Computed values

* Cd₂OSe (I4̄2d), point defect Hᵢ: r2SCAN, against HSE06's band edges ΔE_form(H_i, q = +1) at the VBM -0.61 eV
* As₄CdIn₄S (R3m), point defect Hᵢ: r2SCAN+rVV10, against HSE06's band edges ΔE_form(H_i, q = +1) at the VBM 1.02 eV
* Cd₅O₆Zn (C2/m), point defect Hᵢ: r2SCAN, against HSE06's band edges ΔE_form(H_i, q = +1) at the VBM -0.86 eV
* silver indium sulfide (AgInS₂) (Pna2₁), point defect Hᵢ: r2SCAN, against HSE06's band edges ΔE_form(H_i, q = +1) at the VBM 0.17 eV
* palladium(II) selenide (PdSe) (P4₂/mbc), point defect Hᵢ: r2SCAN, against HSE06's band edges ΔE_form(H_i, q = +1) at the VBM 0.00 eV
* LiIn3As2S2 (P-4m2), interstitial H: r2SCAN, against HSE06's band edges ΔE_form(H_i, q = +1) at the VBM 0.50 eV
* chalcopyrite CdGeAs2 (I-42d), interstitial H: r2SCAN, against HSE06's band edges ΔE_form(H_i, q = +1) at the VBM 1.08 eV
* BiFS₂Sr (P4/nmm), point defect Hᵢ: r2SCAN+rVV10, against HSE06's band edges ΔE_form(H_i, q = +1) at the VBM -0.27 eV